* LiCuAl2S4 (I-4): HSE06 calculated least direct gap 3.62 eV, calculated band gap with spin-orbit coupling 3.60 eV
* MgP4O11 (P21/c, No. 14): r2SCAN calculated least direct gap 6.13 eV
* InRuSbO6 (P42nm, No. 102): r2SCAN calculated least direct gap 0.92 eV, calculated band gap with spin-orbit coupling 0.85 eV
* Sc3SnS6 (R-3): HSE06 calculated least direct gap 0.77 eV, calculated band gap with spin-orbit coupling 0.77 eV, calculated least direct gap with spin-orbit coupling 0.77 eV
* KAgFeCl5 (C2/c): HSE06 calculated least direct gap 1.81 eV
* In2Te2Se (Cc, No. 9): GW (G₀W₀@r2SCAN) calculated least direct gap 1.91 eV, quasiparticle weight at valence top 0.75, quasiparticle weight at conduction bottom 0.78, calculated band gap with spin-orbit coupling 1.75 eV, calculated least direct gap with spin-orbit coupling 1.75 eV
* KZnScS3 (Cmcm, No. 63): r2SCAN calculated least direct gap 2.51 eV
* Fr2PoO3 (P-3, No. 147): HSE06 calculated least direct gap 4.53 eV, calculated band gap with spin-orbit coupling 4.28 eV, calculated least direct gap with spin-orbit coupling 4.45 eV
* Na3YPu2S6 (C2/m, No. 12): HSE06 calculated least direct gap 2.43 eV
* YUO4 (R-3m): r2SCAN+U calculated least direct gap 1.51 eV, calculated band gap with spin-orbit coupling 1.15 eV
* BaHo2Te4 (Pnma, No. 62): HSE06 (remark: 4f levels left out) calculated least direct gap 1.34 eV, calculated band gap with spin-orbit coupling 1.11 eV, calculated least direct gap with spin-orbit coupling 1.11 eV
* half-Heusler ZrCoSb (F-43m): HSE06 calculated least direct gap 2.52 eV, calculated band gap with spin-orbit coupling 1.55 eV, calculated least direct gap with spin-orbit coupling 2.41 eV